Computed values

HgMnCl4(0001) surface [R-3m] by HSE06, as a correction to r²SCAN+rVV10 => HSE06 ionization potential 7.91 eV, HSE06 electron affinity of the most stable surface 4.52 eV
Cu2CdGeSe3S(221) surface [Cm] by HSE06, as a correction to r²SCAN => HSE06 ionization potential 5.76 eV, E_vac − EC (HSE06) 4.68 eV
Ho6OsO12(0001) surface [R-3] by HSE06, as a correction to r²SCAN+rVV10 (remark: 4f levels left out) => HSE06 ionization potential 5.79 eV, E_vac − EC (HSE06) 4.44 eV
ZnGaAsS(120) surface [Pca21], against: water by HSE06, as a correction to r²SCAN+rVV10 => HSE06 ionization potential 5.84 eV, E_vac − EC (HSE06) 3.35 eV
chalcopyrite lithium selenoindate(110) surface [I-42d] by HSE06, as a correction to r²SCAN+rVV10 => HSE06 ionization potential 6.60 eV, HSE06 electron affinity of the most stable surface 3.89 eV
GaSiO3(100) surface [C2/c], against: Si by HSE06, as a correction to r²SCAN+rVV10 => HSE06 ionization potential 6.02 eV, E_vac − EC (HSE06) 1.79 eV
Ag2BeSiTe4(102) surface [I-4] by HSE06, as a correction to r²SCAN+rVV10 => HSE06 ionization potential 5.58 eV, HSE06 electron affinity of the most stable surface 3.88 eV
chalcopyrite copper gallium ditelluride(110) surface, against: TiO2 by HSE06, as a correction to r²SCAN+rVV10 => HSE06 ionization potential 5.14 eV, E_vac − EC (HSE06) 3.75 eV
CuHg2GaS4(001) surface [I-42m] by HSE06, as a correction to r²SCAN+rVV10 (remark: about 0.6 eV more on a face of like energy) => HSE06 ionization potential 5.47 eV, HSE06 electron affinity of the most stable surface 4.41 eV
cubic boron monoarsenide(110) surface [F-43m] by HSE06, as a correction to r²SCAN+rVV10 => HSE06 ionization potential 5.44 eV, E_vac − EC (HSE06) 3.61 eV
Cd2GeS4(101) surface [I-42m] by HSE06, as a correction to r²SCAN+rVV10 => HSE06 ionization potential 7.20 eV, HSE06 electron affinity of the most stable surface 3.99 eV
chalcopyrite silver indium disulfide(110) surface, atoms: as cut by HSE06, as a correction to r²SCAN+rVV10 => HSE06 ionization potential 5.57 eV, E_vac − EC (HSE06) 4.01 eV
NaLiTe(100) surface [Pnma] by HSE06, as a correction to r²SCAN+rVV10 (remark: about 0.9 eV more on a face of like energy) => HSE06 ionization potential 3.63 eV, HSE06 electron affinity of the most stable surface 0.17 eV
SbSiTe3 [R-3], (0001) surface, atoms: as cut, against: water by HSE06, as a correction to r²SCAN+rVV10 => HSE06 ionization potential 4.46 eV, E_vac − EC (HSE06) 3.74 eV
Ag2GeSeS2(100) surface [Cmc21], atoms: as cut by HSE06, as a correction to r²SCAN+rVV10 => HSE06 ionization potential 5.41 eV, E_vac − EC (HSE06) 3.83 eV
6H-Ba4Ta2O9(10-10) surface [P63/m] by HSE06, as a correction to r²SCAN => HSE06 ionization potential 4.84 eV, E_vac − EC (HSE06) -0.81 eV